HSEsol run on UB4 (P4/mbm) finished: a-axis lattice constant = 7.042 angstrom, c-axis length = 3.972 angstrom; vs expt.: a = 7.08, c = 3.978 Å (ThB4 type, X-ray diffraction)